Simulation summary

According to MACE-MPA-0 (machine-learned potential), Mg2Hg2S3Se [R3m, No. 160] ((11-20)-plane biaxial strain: -3%) has an energy relative to the unstrained cell of 10.73 meV/atom and a mean in-plane stress, positive in tension of -2.162 GPa.
According to PET-OMat-S+D3(BJ) (machine-learned potential), skippenite (Bi2Se2Te) ((0001)-plane biaxial strain: +1.5%) has an energy relative to the unstrained cell of 2.099 meV/atom and a mean in-plane stress, positive in tension of 0.724 GPa.
According to r2SCAN+D4+SOC, InGaSeTe [P3m1] (-1.5% biaxial strain in the (0001) plane) has an energy relative to the unstrained cell of 3.748 meV/atom and a mean in-plane stress, positive in tension of -1.360 GPa.
At the HSE level, MgHg6Se5Te2 [R3m, No. 160] ((0001)-plane biaxial strain: -0.8%) shows an energy relative to the unstrained cell of 1.017 meV/atom and a mean in-plane stress, positive in tension of -0.656 GPa.
At the PBEsol+D3 level, Al2PAs [P-4m2] (-1% biaxial strain in the (110) plane) shows an energy relative to the unstrained cell of 1.600 meV/atom and a mean in-plane stress, positive in tension of -1.188 GPa.
At the r²SCAN level, B3As2Sb [Imm2] (+2.4% biaxial strain in the (010) plane, other dimensions held) shows an energy relative to the unstrained cell of 17.06 meV/atom and a mean in-plane stress, positive in tension of 7.217 GPa.
At the r2SCAN+rVV10 level, SnBi4S7 [P-3m1, No. 164] (under uniaxial strain of -2.4% in the [11-20] direction) shows an energy relative to the unstrained cell of 3.525 meV/atom and a uniaxial stress, positive in tension of -1.809 GPa.
At the GGA-PBEsol level, ZnGaAsS [R3m, No. 160] ((0001)-plane biaxial strain: +1.5%) shows an energy relative to the unstrained cell of 3.863 meV/atom and a mean in-plane stress, positive in tension of 2.264 GPa.
At the GGA-PBEsol level, ordered ZnS0.5Te0.5 [P-4m2, No. 115] (under uniaxial strain of +0.8% in the [001] direction) shows an energy relative to the unstrained cell of 0.141 meV/atom and a uniaxial stress, positive in tension of 0.394 GPa.
At the PET-OMat-S (machine-learned potential) level, In5GaP5As [P3m1, No. 156] (+2% biaxial strain in (11-20), no Poisson relaxation) shows an energy relative to the unstrained cell of 8.867 meV/atom and a mean in-plane stress, positive in tension of 2.589 GPa.
At the vdW-DF2 level, ilmenite-type NaNbO3 (+2% biaxial strain in (0001), no Poisson relaxation) shows an energy relative to the unstrained cell of 8.433 meV/atom and a mean in-plane stress, positive in tension of 5.045 GPa.
At the PET-OMat-S (machine-learned potential) level, NbAuAl2 [P4/mmm, No. 123] ((100)-plane biaxial strain: -2%) shows an energy relative to the unstrained cell of 8.704 meV/atom and a mean in-plane stress, positive in tension of -4.328 GPa.